mBJ predicts that SrInAlO4 (R3m, No. 160) (keeping the CaInAlO4 lattice) has a computed smallest direct gap of 4.549 eV.